Relaxed structures from a DFT study of interstitial Ta in Ge4SeS3 (P-1)

They can include metastable forms and reference structures, such as a clean host or a free molecule. Learned potentials proposed many of the starting structures, and made any amorphous part.

A periodic cell (Ge72S54Se18Ta, charge +3, atomic moments summing to 1.3 μB), relaxed in r2SCAN+rVV10:
145
Lattice="6.8548 8.5378 -10.6638 6.9353 8.5062 10.6651 10.3842 -8.4173 -10.6642" pbc="T T T"
Se 17.862 0.946 -17.845
Ge 14.628 1.199 -17.445
Ge 14.234 -0.86 -14.625
Ge 16.437 1.878 -14.64
Ge 13.083 4.732 -14.642
Ge 18.835 4.815 -14.644
Se 13.226 2.2 -14.424
Se 18.971 2.266 -14.418
Se 14.356 -3.434 -14.342
S 16.609 -0.529 -14.339
S 15.452 5.104 -14.343
S 21.211 5.142 -14.319
S 13.764 -0.546 -12.278
S 16.098 2.274 -12.274
S 12.615 5.014 -12.261
S 18.351 5.055 -12.28
S 10.318 2.194 -12.243
S 11.435 -3.291 -12.1
Ge 15.964 4.688 -11.983
Ge 11.365 -0.779 -11.946
Ge 13.724 1.876 -11.93
Ge 10.237 4.608 -11.948
Ge 12.591 7.416 -11.852
Ge 18.259 7.459 -11.904
Ge 12.875 -3.996 -10.351
Ge 10.026 -7.522 -10.346
Ge 9.215 -1.592 -9.364
Ge 15.216 -1.587 -9.399
Ge 11.629 1.159 -9.362
Ge 8.133 3.965 -9.384
Ge 13.918 3.982 -9.37
S 12.811 -1.968 -9.268
Ge 17.451 1.184 -9.275
Ge 19.667 3.97 -9.315
Ge 10.505 6.694 -9.331
Ge 21.981 6.699 -9.34
Ge 16.236 6.798 -9.32
S 10.217 -4.747 -9.168
S 21.834 9.136 -9.229
S 11.538 3.548 -9.053
S 8.097 6.401 -9.104
S 9.22 0.802 -9.049
S 15.073 0.79 -9.043
S 17.302 3.583 -9.007
S 13.851 6.4 -9.043
S 19.612 6.378 -9.038
S 16.124 9.223 -9.047
S 10.493 9.075 -8.892
S 7.455 -4.945 -7.026
S 12.204 0.617 -7.018
S 11.002 6.326 -6.964
S 5.225 6.363 -7.002
S 16.744 6.406 -6.955
Se 19.055 9.259 -6.974
Se 15.522 -2.082 -6.929
Se 9.749 -2.005 -6.929
S 6.359 0.723 -6.95
Se 8.598 3.635 -6.889
Se 14.366 3.595 -6.875
Se 13.228 9.242 -6.913
Ge 9.818 -4.529 -6.802
Ge 12.298 -1.8 -6.798
Ge 7.615 6.824 -6.787
Ge 6.491 -1.686 -6.651
Ge 8.731 1.111 -6.655
Ge 14.546 1.057 -6.684
Ge 5.392 3.944 -6.707
Ge 11.134 3.946 -6.669
Ge 13.369 6.713 -6.675
Ge 19.125 6.745 -6.684
Ge 15.713 9.643 -6.678
Ge 16.864 4.013 -6.643
Ge 9.718 9.781 -6.113
Ge 5.117 1.8 -4.056
Ge 10.863 1.88 -3.973
Ge 17.641 10.291 -3.961
Ge 14.248 13.227 -3.968
Ge 8.461 -1.025 -3.943
Ge 14.168 -0.993 -3.933
Ge 7.259 4.618 -3.95
Ge 13.132 4.658 -3.905
Ge 9.647 7.526 -3.917
Ge 15.42 7.46 -3.937
Ge 11.872 10.304 -3.893
Ge 16.625 1.948 -3.826
Ge 18.792 4.643 -3.824
Se 5.228 -0.702 -3.703
Se 10.973 -0.649 -3.73
Se 16.717 -0.574 -3.68
Se 9.748 5.014 -3.69
Se 14.364 10.724 -3.696
S 16.619 13.538 -3.658
S 7.441 2.22 -3.649
S 13.237 2.233 -3.621
S 12.006 7.905 -3.622
S 17.804 7.878 -3.645
Se 15.578 5.009 -3.48
S 18.975 2.266 -3.332
S 2.341 -0.751 -1.582
S 8.084 -0.646 -1.564
S 13.774 -0.617 -1.58
S 4.647 2.114 -1.6
S 10.349 2.196 -1.603
S 9.12 7.852 -1.563
S 14.902 7.907 -1.577
S 6.778 5.043 -1.515
S 12.607 5.066 -1.542
S 11.461 10.73 -1.535
S 13.724 13.6 -1.528
S 15.964 2.234 -1.439
Ge 7.981 1.768 -1.271
Ge 13.503 1.78 -1.264
Ge 4.539 4.487 -1.343
Ge 6.712 7.539 -1.3
Ge 12.52 7.491 -1.269
Ge 11.271 13.154 -1.281
Ge 13.799 15.913 -1.339
Ge 2.397 1.568 -1.161
Ge 10.261 4.615 -1.2
Ge 9.11 10.253 -1.188
Ge 14.869 10.297 -1.203
Ge 16.03 4.659 -0.606
Ge 11.603 1.139 1.232
Ge 5.94 1.075 1.27
Ge 8.166 3.925 1.323
Ge 13.851 4.024 1.332
Ge 10.445 6.791 1.278
Ge 12.788 9.617 1.342
Ta 1.768 2.106 1.362
S 5.765 3.495 1.558
S 11.505 3.568 1.613
S 8.069 6.357 1.593
S 13.792 6.442 1.631
S 10.396 9.21 1.625
S 12.681 12.042 1.6
S 2.797 3.355 3.424
S 8.649 3.515 3.682
S 7.554 9.138 3.735
Se 10.911 6.399 3.785
Se 9.792 12.03 3.832
Ge 5.172 3.759 3.861
Ge 11.023 3.864 3.994
Ge 7.671 6.709 3.95
Ge 9.93 9.498 3.992
Ge 9.689 7.376 6.611

A periodic cell (Ge72S54Se18Ta, charge +3, atomic moments summing to 1.2 μB), relaxed in r2SCAN+rVV10:
145
Lattice="6.8548 8.5378 -10.6638 6.9353 8.5062 10.6651 10.3842 -8.4173 -10.6642" pbc="T T T"
Se 17.857 0.933 -17.843
Ge 14.623 1.199 -17.437
Ge 14.225 -0.863 -14.619
Ge 16.439 1.873 -14.643
Ge 13.079 4.733 -14.64
Ge 18.829 4.814 -14.642
Se 13.225 2.199 -14.423
Se 18.964 2.268 -14.413
Se 14.349 -3.439 -14.35
S 16.603 -0.534 -14.343
S 15.451 5.101 -14.346
S 21.207 5.143 -14.321
S 13.767 -0.547 -12.267
S 10.325 2.195 -12.256
S 16.101 2.274 -12.275
S 12.618 5.015 -12.254
S 18.353 5.055 -12.274
S 11.441 -3.297 -12.107
Ge 15.966 4.686 -11.984
Ge 11.368 -0.783 -11.948
Ge 13.728 1.872 -11.93
Ge 10.238 4.608 -11.944
Ge 12.585 7.418 -11.852
Ge 18.258 7.46 -11.907
Ge 10.024 -7.521 -10.338
Ge 12.876 -3.992 -10.35
Ge 9.215 -1.593 -9.369
Ge 15.214 -1.587 -9.398
Ge 11.628 1.156 -9.368
Ge 8.13 3.968 -9.39
Ge 13.918 3.983 -9.371
S 12.806 -1.971 -9.254
Ge 17.453 1.185 -9.277
Ge 19.666 3.968 -9.317
Ge 10.493 6.7 -9.334
Ge 21.976 6.699 -9.337
Ge 16.236 6.8 -9.323
S 10.214 -4.744 -9.167
S 21.83 9.137 -9.225
S 9.22 0.799 -9.051
S 15.074 0.789 -9.051
S 8.087 6.398 -9.108
S 13.847 6.401 -9.053
S 11.534 3.545 -9.039
S 17.296 3.586 -8.998
S 19.605 6.375 -9.043
S 16.116 9.228 -9.046
S 10.488 9.081 -8.885
S 7.458 -4.945 -7.016
S 12.2 0.628 -7.021
S 11.005 6.324 -6.973
S 5.227 6.364 -6.999
S 16.751 6.412 -6.956
Se 19.051 9.264 -6.955
Se 15.522 -2.085 -6.926
Se 9.753 -1.995 -6.932
S 6.361 0.726 -6.946
Se 8.595 3.634 -6.896
Se 14.367 3.591 -6.873
Se 13.239 9.243 -6.903
Ge 9.823 -4.527 -6.8
Ge 12.297 -1.788 -6.787
Ge 7.619 6.81 -6.786
Ge 14.55 1.046 -6.686
Ge 8.738 1.104 -6.658
Ge 5.387 3.949 -6.7
Ge 11.126 3.946 -6.66
Ge 13.376 6.71 -6.677
Ge 19.136 6.746 -6.682
Ge 15.716 9.648 -6.668
Ge 6.488 -1.683 -6.644
Ge 16.862 4.019 -6.636
Ge 9.707 9.791 -6.116
Ge 5.114 1.797 -4.051
Ge 8.462 -1.03 -3.953
Ge 10.852 1.88 -3.967
Ge 7.261 4.607 -3.962
Ge 17.645 10.291 -3.974
Ge 14.241 13.234 -3.966
Ge 14.176 -0.995 -3.935
Ge 13.136 4.648 -3.909
Ge 9.639 7.529 -3.916
Ge 15.418 7.476 -3.933
Ge 11.875 10.301 -3.898
Ge 16.619 1.944 -3.822
Ge 18.794 4.636 -3.835
Se 5.232 -0.707 -3.707
Se 10.974 -0.654 -3.739
Se 16.724 -0.578 -3.68
S 7.443 2.212 -3.655
Se 9.745 5.01 -3.687
Se 14.369 10.727 -3.695
S 16.619 13.533 -3.658
S 13.23 2.224 -3.63
S 12.003 7.9 -3.621
S 17.804 7.881 -3.645
Se 15.582 5.015 -3.488
S 18.973 2.261 -3.331
S 2.339 -0.747 -1.594
S 8.085 -0.648 -1.572
S 13.776 -0.615 -1.582
S 4.655 2.13 -1.592
S 10.351 2.193 -1.587
S 12.608 5.067 -1.55
S 9.121 7.852 -1.557
S 14.905 7.909 -1.566
S 6.796 5.044 -1.524
S 11.463 10.729 -1.54
S 13.721 13.6 -1.525
S 15.966 2.233 -1.433
Ge 7.978 1.769 -1.272
Ge 13.503 1.781 -1.266
Ge 4.548 4.498 -1.348
Ge 6.71 7.539 -1.301
Ge 12.521 7.492 -1.264
Ge 11.271 13.155 -1.283
Ge 13.796 15.912 -1.338
Ge 2.407 1.57 -1.16
Ge 10.262 4.612 -1.197
Ge 9.109 10.253 -1.192
Ge 14.873 10.296 -1.202
Ge 16.032 4.656 -0.622
Ge 11.602 1.135 1.236
Ge 5.94 1.078 1.274
Ge 8.177 3.926 1.323
Ge 13.854 4.023 1.336
Ge 10.442 6.789 1.28
Ge 12.79 9.623 1.345
Ta 1.76 2.112 1.365
S 5.772 3.498 1.546
S 11.502 3.562 1.603
S 8.063 6.356 1.601
S 13.788 6.442 1.64
S 10.4 9.207 1.615
S 12.678 12.046 1.609
S 2.797 3.363 3.42
S 8.651 3.518 3.687
S 7.56 9.144 3.736
Se 10.914 6.4 3.782
Se 9.794 12.029 3.83
Ge 5.175 3.758 3.852
Ge 11.026 3.863 3.991
Ge 7.666 6.716 3.957
Ge 9.939 9.496 3.984
Ge 9.695 7.369 6.602

A periodic cell (Ge72S54Se18Ta, charge +1), relaxed in r2SCAN+rVV10:
145
Lattice="6.8548 8.5378 -10.6638 6.9353 8.5062 10.6651 10.3842 -8.4173 -10.6642" pbc="T T T"
Se 17.814 0.921 -17.658
Ge 14.445 1.141 -17.328
Ge 14.193 -0.889 -14.572
Ge 16.473 1.885 -14.644
Ge 13.099 4.722 -14.614
Ge 18.867 4.783 -14.594
S 16.59 -0.539 -14.43
Se 13.225 2.199 -14.352
S 15.474 5.079 -14.31
S 21.243 5.132 -14.267
Se 14.349 -3.412 -14.107
S 11.423 -3.425 -12.196
S 13.762 -0.571 -12.214
S 10.315 2.227 -12.206
S 16.09 2.242 -12.25
S 12.614 5.046 -12.231
S 18.37 5.067 -12.228
Ge 11.368 -0.982 -11.925
Ge 13.715 1.831 -11.854
Ge 10.241 4.635 -11.901
Ge 15.981 4.663 -11.943
Ge 12.583 7.454 -11.88
Ge 18.313 7.484 -11.876
Ge 10.444 -7.056 -9.46
Ge 15.944 -1.485 -9.502
Ge 9.306 -1.672 -9.384
Ge 17.332 1.081 -9.356
Ge 11.62 1.153 -9.357
Ge 13.914 3.949 -9.374
Ge 8.102 3.978 -9.411
Ge 19.638 4.005 -9.354
Ge 10.402 6.719 -9.383
Ge 12.883 9.524 -9.371
Ge 16.223 6.771 -9.311
Ge 21.901 6.943 -9.321
S 9.882 -4.753 -9.115
Ta 14.238 -3.657 -9.073
S 12.558 -2.141 -9.113
S 9.234 0.767 -9.067
S 14.944 0.787 -9.087
S 11.522 3.57 -9.06
S 8.041 6.414 -9.084
S 17.28 3.562 -9.038
S 13.832 6.374 -9.035
S 19.543 6.41 -9.03
S 16.074 9.182 -9.011
S 10.465 9.251 -9.019
S 21.631 9.28 -8.999
S 6.405 0.672 -6.974
S 12.114 0.742 -6.988
S 5.173 6.351 -6.983
S 10.935 6.383 -7.015
S 7.41 -4.964 -6.855
Se 9.726 -2.016 -6.877
Se 8.58 3.611 -6.919
Se 14.367 3.569 -6.878
S 16.698 6.351 -6.949
Se 13.196 9.203 -6.879
Se 18.856 9.27 -6.82
Ge 9.812 -4.584 -6.748
Ge 6.588 -1.741 -6.679
Ge 12.211 -1.642 -6.676
Ge 14.501 1.04 -6.737
Ge 8.774 1.071 -6.698
Ge 16.881 3.948 -6.69
Ge 5.352 3.951 -6.719
Ge 11.076 3.981 -6.695
Ge 13.315 6.666 -6.681
Ge 19.062 6.735 -6.663
Ge 7.531 6.79 -6.716
Ge 15.741 9.542 -6.632
Ge 9.925 9.645 -6.625
Ge 5.196 1.824 -4.098
Ge 10.867 1.868 -3.966
Ge 7.284 4.59 -3.959
Ge 13.051 4.626 -3.956
Ge 8.485 -1.061 -3.945
Ge 14.226 -1.009 -3.906
Ge 16.568 1.902 -3.925
Ge 18.799 4.736 -3.858
Ge 9.626 7.559 -3.933
Ge 15.4 7.58 -3.925
Ge 11.879 10.316 -3.871
Ge 17.66 10.324 -3.919
Ge 14.237 13.239 -3.858
Se 5.228 -0.687 -3.713
Se 10.994 -0.66 -3.721
S 7.532 2.185 -3.704
Se 9.769 5.025 -3.705
Se 15.549 5.048 -3.731
Se 8.614 10.668 -3.744
Se 14.384 10.71 -3.659
S 13.236 2.226 -3.642
S 18.991 2.302 -3.624
S 11.999 7.915 -3.629
S 17.775 7.92 -3.614
S 16.611 13.595 -3.582
S 4.736 2.147 -1.677
S 2.32 -0.599 -1.552
S 8.096 -0.647 -1.573
S 10.374 2.182 -1.593
S 16.098 2.247 -1.582
S 12.643 5.054 -1.586
S 9.112 7.853 -1.573
S 14.921 7.884 -1.555
S 13.837 -0.602 -1.544
Ge 2.435 1.724 -1.489
S 6.883 5.008 -1.546
S 11.449 10.709 -1.534
S 13.736 13.582 -1.514
Ge 6.727 7.485 -1.422
Ge 7.997 1.776 -1.32
Ge 13.701 1.829 -1.26
Ge 12.535 7.47 -1.273
Ge 10.299 4.593 -1.233
Ge 15.984 4.669 -1.239
Ge 9.059 10.284 -1.231
Ge 14.871 10.295 -1.177
Ge 11.336 13.146 -1.234
Ge 13.642 16.015 -1.187
Ge 4.62 4.488 -1.082
Ge 2.316 2.642 0.898
Ge 11.623 1.145 1.334
Ge 10.671 6.738 1.315
Ge 12.819 9.61 1.328
Ge 8.614 3.77 1.407
Ge 14.166 3.87 1.399
S 11.469 3.539 1.648
S 8.337 6.15 1.622
S 13.906 6.329 1.618
S 10.444 9.165 1.598
S 12.673 12.03 1.593
S 6.004 3.409 1.652
Se 5.188 6.174 3.647
S 7.579 9.046 3.644
S 3.221 3.538 3.715
S 8.754 3.416 3.787
Se 11.006 6.371 3.814
Se 9.78 12.021 3.795
Ge 7.797 6.668 3.938
Ge 9.954 9.481 3.944
Ge 11.152 3.807 4.01
Ge 5.564 3.684 4.132
Ge 9.658 7.435 6.716
Se 6.355 7.804 6.95

A periodic cell (Ge72S54Se18Ta, charge -1, atomic moments summing to 1.2 μB), relaxed in r2SCAN+rVV10:
145
Lattice="6.8548 8.5378 -10.6638 6.9353 8.5062 10.6651 10.3842 -8.4173 -10.6642" pbc="T T T"
Se 17.809 0.898 -17.571
Ge 14.595 1.211 -17.339
Ge 18.955 4.741 -14.662
Ge 14.226 -0.845 -14.581
Ge 16.619 1.854 -14.584
Ge 13.134 4.754 -14.62
Se 14.341 -3.369 -14.345
S 16.604 -0.569 -14.334
Se 13.156 2.25 -14.255
S 15.514 5.034 -14.292
S 12.591 5.124 -12.272
S 18.486 5.083 -12.273
S 11.438 -3.406 -12.157
S 13.77 -0.486 -12.167
S 16.698 2.151 -12.223
S 10.095 2.488 -12.209
Ge 10.165 4.938 -12.001
Ge 16.156 4.485 -11.936
Ge 12.563 7.519 -11.903
Ge 18.365 7.453 -11.914
Ge 11.532 -1.086 -11.779
Ge 13.799 2.007 -11.782
Ge 11.607 1.709 -10.49
Ge 15.034 -1.58 -9.483
Ge 10.497 -7.326 -9.385
Ge 12.758 -4.473 -9.416
Ge 19.724 4.006 -9.376
Ge 13.928 4.077 -9.383
Ge 10.445 6.832 -9.361
Ta 10.768 -0.454 -9.324
Ge 17.403 1.169 -9.323
Ge 8.199 3.921 -9.301
Ge 16.289 6.803 -9.314
Ge 22.061 6.818 -9.319
S 11.54 3.721 -9.206
S 10.381 -4.892 -9.129
S 14.982 0.82 -9.12
S 16.172 9.219 -9.058
S 10.361 9.252 -9.075
S 17.323 3.59 -9.04
S 8.09 6.436 -9.039
S 19.655 6.434 -9.045
S 13.9 6.467 -9.047
S 21.915 9.257 -9.039
S 12.691 -2.065 -8.908
S 8.875 1.074 -8.944
S 11.983 0.67 -7.197
Se 9.782 -1.911 -7.14
S 7.568 -4.916 -6.982
Se 15.551 -2.028 -6.99
S 5.24 6.339 -6.961
S 11.026 6.358 -7.004
S 6.228 0.727 -6.879
Se 14.347 3.616 -6.897
S 16.79 6.383 -6.949
Se 13.228 9.273 -6.921
Se 19.014 9.273 -6.857
Ge 9.94 -4.45 -6.776
Ge 14.356 1.052 -6.792
Se 8.563 3.734 -6.802
Ge 11.109 3.933 -6.767
Ge 6.561 -1.669 -6.745
Ge 5.378 3.929 -6.692
Ge 16.881 3.969 -6.673
Ge 7.626 6.745 -6.699
Ge 13.374 6.743 -6.682
Ge 19.176 6.729 -6.686
Ge 15.731 9.645 -6.7
Ge 9.946 9.663 -6.716
Ge 8.645 1.151 -6.64
Ge 12.127 -1.544 -6.352
Ge 8.472 -1.101 -3.954
Ge 14.29 -1.085 -3.993
Ge 9.575 7.545 -3.957
Ge 11.901 10.308 -3.964
Ge 14.251 13.198 -4.002
Ge 16.622 1.806 -3.93
Ge 5.05 1.899 -3.933
Ge 10.898 1.904 -3.94
Ge 7.262 4.626 -3.917
Ge 13.085 4.605 -3.926
Ge 18.774 4.724 -3.908
Ge 17.615 10.375 -3.859
Se 8.786 10.631 -3.87
Ge 15.376 7.589 -3.823
Se 14.457 10.632 -3.786
Se 5.174 -0.618 -3.714
Se 10.976 -0.642 -3.745
S 18.982 2.329 -3.663
Se 9.757 5.021 -3.694
S 11.954 7.878 -3.69
S 10.925 13.492 -3.701
S 16.636 13.659 -3.703
S 7.428 2.224 -3.628
S 13.28 2.211 -3.605
Se 15.544 5.086 -3.553
S 17.728 8.001 -3.313
S 13.865 13.398 -1.655
S 13.857 -0.713 -1.6
S 8.083 -0.637 -1.59
S 2.204 -0.544 -1.593
S 16.337 1.653 -1.568
S 4.553 2.213 -1.566
S 10.354 2.177 -1.58
S 6.851 5.032 -1.555
S 12.603 5.047 -1.578
S 9.057 7.915 -1.586
S 11.616 10.638 -1.619
S 14.666 8.056 -1.529
Ge 13.94 1.68 -1.254
Ge 2.151 1.843 -1.305
Ge 7.972 1.777 -1.288
Ge 6.709 7.464 -1.304
Ge 12.298 7.467 -1.319
Ge 8.924 10.347 -1.314
Ge 14.487 10.678 -1.253
Ge 11.519 13.017 -1.321
Ge 4.489 4.61 -1.201
Ge 10.255 4.584 -1.215
Ge 15.966 4.535 -1.069
Ge 15.758 6.752 0.188
Ge 10.44 6.819 1.248
Ge 5.878 1.125 1.251
Ge 11.695 1.112 1.31
Ge 8.203 3.938 1.308
Ge 13.941 3.957 1.324
Ge 12.857 9.562 1.41
S 13.777 6.366 1.484
S 5.819 3.535 1.583
S 11.573 3.52 1.615
S 8.075 6.349 1.588
S 10.368 9.208 1.616
S 12.733 12.005 1.618
S 2.947 3.511 3.611
S 8.73 3.504 3.671
Se 10.978 6.383 3.733
S 7.477 9.173 3.686
Se 9.79 12.046 3.775
Ge 5.309 3.872 3.943
Ge 11.1 3.873 3.98
Ge 7.655 6.764 3.955
Ge 9.89 9.499 3.956
Ge 9.597 7.528 6.704
Se 6.429 7.65 6.792
Ge 6.73 7.601 9.343

A periodic cell (Ge72S54Se18Ta, charge +5), relaxed in r2SCAN+rVV10:
145
Lattice="6.8548 8.5378 -10.6638 6.9353 8.5062 10.6651 10.3842 -8.4173 -10.6642" pbc="T T T"
Se 17.897 0.932 -17.78
Ge 14.606 1.195 -17.412
Ge 13.074 4.74 -14.656
Ge 14.222 -0.842 -14.63
Ge 16.396 1.877 -14.627
Ge 18.814 4.853 -14.627
Se 14.362 -3.419 -14.365
Se 13.22 2.21 -14.427
S 15.449 5.101 -14.368
S 16.601 -0.519 -14.343
Se 18.921 2.301 -14.349
S 21.194 5.147 -14.324
S 13.768 -0.539 -12.275
S 10.322 2.212 -12.255
S 16.084 2.285 -12.269
S 12.614 5.021 -12.266
S 18.333 5.066 -12.269
S 11.462 -3.317 -12.139
Ge 15.94 4.702 -11.996
Ge 11.381 -0.78 -11.945
Ge 13.712 1.886 -11.926
Ge 10.244 4.619 -11.943
Ge 12.582 7.418 -11.871
Ge 18.239 7.469 -11.902
Ge 10.009 -7.594 -10.328
Ge 12.948 -3.935 -10.344
Ge 9.249 -1.603 -9.408
Ge 15.244 -1.551 -9.389
Ge 11.598 1.185 -9.368
Ge 8.089 3.942 -9.391
Ge 13.891 4.004 -9.362
Ge 10.446 6.635 -9.375
S 12.833 -1.938 -9.254
Ge 17.439 1.207 -9.264
Ge 19.643 3.988 -9.305
Ge 21.958 6.671 -9.333
Ge 16.211 6.821 -9.314
S 10.294 -4.809 -9.151
S 10.424 9.121 -9.169
S 21.827 9.113 -9.22
S 8.055 6.388 -9.112
S 13.819 6.422 -9.056
S 9.21 0.797 -9.047
S 15.069 0.813 -9.039
S 11.501 3.581 -9.034
S 17.275 3.607 -9.006
S 19.589 6.388 -9.033
S 16.081 9.25 -9.044
S 7.5 -4.961 -7.022
Se 9.778 -2.026 -6.95
S 12.187 0.651 -7.022
S 5.225 6.344 -6.993
S 10.938 6.405 -7.006
Se 19.032 9.276 -6.955
S 6.362 0.705 -6.944
Se 8.568 3.633 -6.893
Se 14.347 3.616 -6.866
S 16.725 6.421 -6.949
Se 13.124 9.284 -6.942
Ge 12.302 -1.752 -6.766
Ge 7.609 6.76 -6.782
Ge 9.842 -4.542 -6.713
Ge 6.508 -1.702 -6.664
Ge 8.732 1.095 -6.657
Ge 14.535 1.079 -6.676
Ge 5.37 3.926 -6.695
Ge 11.083 4.015 -6.662
Ge 16.849 4.024 -6.658
Ge 13.316 6.754 -6.701
Ge 19.106 6.757 -6.673
Ge 15.63 9.676 -6.678
Ge 9.671 9.814 -5.852
Ge 5.096 1.802 -4.068
Ge 8.457 -1.029 -3.973
Ge 10.843 1.874 -3.971
Ge 7.266 4.615 -3.963
Ge 17.645 10.31 -3.98
Ge 14.233 13.239 -3.961
Ge 14.156 -0.99 -3.939
Ge 16.606 1.932 -3.872
Ge 13.091 4.634 -3.893
Ge 18.817 4.653 -3.892
Ge 9.656 7.531 -3.874
Ge 15.416 7.53 -3.922
Ge 11.88 10.287 -3.854
Se 5.221 -0.695 -3.71
Se 10.968 -0.652 -3.742
Se 16.708 -0.584 -3.691
Se 9.76 5.023 -3.674
Se 14.36 10.72 -3.691
S 7.422 2.226 -3.642
S 13.219 2.225 -3.619
Se 15.598 5.009 -3.554
S 12.016 7.893 -3.595
S 17.795 7.899 -3.643
S 16.6 13.558 -3.645
S 18.96 2.275 -3.388
S 2.304 -0.691 -1.587
S 8.078 -0.648 -1.585
S 13.771 -0.621 -1.582
S 4.603 2.162 -1.58
S 10.341 2.188 -1.586
S 14.926 7.889 -1.552
S 15.995 2.224 -1.458
S 12.633 5.046 -1.53
S 6.782 5.059 -1.519
S 9.125 7.853 -1.539
S 11.464 10.732 -1.522
S 13.698 13.615 -1.519
Ge 4.545 4.523 -1.378
Ge 13.779 15.917 -1.368
Ge 7.973 1.758 -1.272
Ge 13.505 1.763 -1.251
Ge 6.7 7.556 -1.299
Ge 11.245 13.169 -1.286
Ge 2.347 1.626 -1.198
Ge 10.27 4.596 -1.17
Ge 12.536 7.477 -1.234
Ge 14.885 10.293 -1.186
Ge 9.132 10.237 -1.102
Ge 15.971 4.702 -1.007
Ge 5.973 1.149 1.221
Ge 11.577 1.157 1.243
Ge 8.194 3.969 1.328
Ge 13.874 4 1.303
Ge 10.461 6.8 1.292
Ge 12.789 9.606 1.35
Ta 1.758 2.148 1.54
S 5.775 3.538 1.545
S 11.507 3.575 1.613
S 8.081 6.384 1.607
S 13.824 6.415 1.617
S 10.397 9.215 1.618
S 12.651 12.026 1.612
S 2.813 3.323 3.48
S 8.64 3.546 3.692
Se 5.15 6.345 3.748
S 7.552 9.157 3.746
Se 10.929 6.401 3.789
Se 9.774 12.032 3.836
Ge 5.226 3.779 3.863
Ge 11.027 3.867 3.999
Ge 7.677 6.732 3.965
Ge 9.927 9.502 3.99
Ge 9.69 7.392 6.578

A periodic cell (Ge72S54Se18Ta, atomic moments summing to 0.6 μB), relaxed in r2SCAN+rVV10:
145
Lattice="6.8548 8.5378 -10.6638 6.9353 8.5062 10.6651 10.3842 -8.4173 -10.6642" pbc="T T T"
Se 17.805 0.904 -17.577
Ge 14.601 1.206 -17.353
Ge 14.267 -0.883 -14.617
Ge 16.543 1.875 -14.612
Ge 18.912 4.725 -14.647
Ge 13.093 4.768 -14.631
Se 14.368 -3.4 -14.363
S 16.626 -0.537 -14.326
Se 13.213 2.238 -14.265
S 15.468 5.109 -14.347
S 16.321 2.266 -12.253
S 12.581 5.133 -12.281
S 18.423 5.075 -12.275
S 11.467 -3.425 -12.165
S 13.814 -0.568 -12.183
S 10.137 2.47 -12.202
Ge 16.058 4.652 -11.99
Ge 10.161 4.948 -11.998
Ge 12.556 7.535 -11.913
Ge 18.354 7.457 -11.921
Ge 11.561 -1.111 -11.795
Ge 13.797 1.86 -11.798
Ge 8.858 -1.772 -10.449
Ge 11.511 1.726 -10.409
Ge 15.065 -1.614 -9.462
Ge 10.499 -7.33 -9.395
Ge 12.781 -4.49 -9.415
Ge 17.403 1.178 -9.361
Ge 19.706 4.013 -9.391
Ge 13.963 4.071 -9.44
Ge 10.429 6.843 -9.373
Ta 10.832 -0.475 -9.31
Ge 8.186 3.932 -9.315
Ge 16.306 6.811 -9.317
Ge 22.059 6.814 -9.321
S 11.558 3.738 -9.241
S 10.398 -4.89 -9.142
S 14.977 0.789 -9.139
S 17.311 3.6 -9.064
S 13.916 6.45 -9.075
S 19.652 6.434 -9.055
S 16.167 9.226 -9.056
S 10.361 9.252 -9.061
S 21.915 9.25 -9.051
S 8.883 1.05 -8.954
S 8.078 6.443 -9.047
S 12.725 -2.085 -8.897
Se 9.79 -1.897 -7.175
S 11.99 0.673 -7.2
S 7.572 -4.921 -6.998
Se 14.348 3.604 -6.951
S 5.239 6.342 -6.962
S 11.04 6.347 -7.021
S 16.794 6.384 -6.954
S 6.224 0.728 -6.886
Se 13.234 9.254 -6.919
Se 19.018 9.271 -6.857
Ge 9.941 -4.449 -6.8
Ge 14.368 1.048 -6.81
Se 8.559 3.734 -6.821
Ge 11.102 3.933 -6.762
Ge 6.569 -1.663 -6.748
Ge 8.642 1.147 -6.655
Ge 5.369 3.926 -6.701
Ge 16.88 3.964 -6.697
Ge 7.625 6.748 -6.702
Ge 13.394 6.72 -6.702
Ge 19.178 6.726 -6.692
Ge 15.735 9.649 -6.702
Ge 9.934 9.663 -6.701
Ge 12.109 -1.531 -6.309
Ge 14.288 -1.105 -3.997
Ge 8.441 -1.021 -3.983
Ge 10.908 1.907 -3.958
Ge 9.633 7.509 -3.99
Ge 11.901 10.255 -3.995
Ge 14.213 13.198 -3.98
Ge 16.623 1.797 -3.938
Ge 5.047 1.895 -3.947
Ge 7.274 4.634 -3.938
Ge 13.106 4.595 -3.938
Ge 18.792 4.7 -3.925
Ge 17.683 10.327 -3.877
Se 10.966 -0.638 -3.763
Ge 15.414 7.568 -3.842
Se 8.687 10.623 -3.783
Se 5.174 -0.632 -3.727
S 18.989 2.308 -3.67
Se 9.783 4.995 -3.721
S 12.011 7.848 -3.699
Se 14.428 10.628 -3.74
S 10.889 13.465 -3.696
S 16.604 13.643 -3.694
S 7.423 2.237 -3.642
S 13.292 2.201 -3.626
Se 15.566 5.075 -3.559
S 17.778 7.969 -3.329
S 13.85 -0.732 -1.612
S 2.209 -0.563 -1.595
S 8.074 -0.613 -1.607
S 16.327 1.661 -1.58
S 4.566 2.2 -1.573
S 10.361 2.172 -1.598
S 6.877 5.044 -1.567
S 12.626 5.032 -1.589
S 9.144 7.845 -1.607
S 11.519 10.622 -1.616
S 13.811 13.395 -1.638
S 14.723 8.029 -1.528
Ge 13.933 1.667 -1.269
Ge 2.162 1.83 -1.309
Ge 7.974 1.796 -1.3
Ge 12.332 7.438 -1.316
Ge 6.766 7.461 -1.295
Ge 9.106 10.255 -1.265
Ge 11.467 13.047 -1.318
Ge 4.512 4.599 -1.211
Ge 10.268 4.576 -1.234
Ge 14.574 10.592 -1.21
Ge 16.001 4.52 -1.061
Ge 10.45 6.804 1.245
Ge 5.881 1.122 1.254
Ge 11.69 1.115 1.308
Ge 8.214 3.931 1.307
Ge 13.946 3.947 1.309
Ge 12.855 9.564 1.406
S 13.801 6.365 1.479
S 5.827 3.531 1.582
S 11.577 3.523 1.608
S 8.082 6.347 1.58
S 10.366 9.198 1.595
S 12.727 12.01 1.609
S 2.944 3.504 3.623
S 8.727 3.508 3.677
Se 5.183 6.376 3.688
Se 10.988 6.384 3.729
S 7.469 9.179 3.66
Se 9.779 12.044 3.756
Ge 5.312 3.858 3.938
Ge 7.67 6.774 3.947
Ge 9.874 9.5 3.939
Ge 11.1 3.873 3.972
Ge 9.591 7.515 6.698
Se 6.426 7.635 6.798
Ge 6.73 7.588 9.349
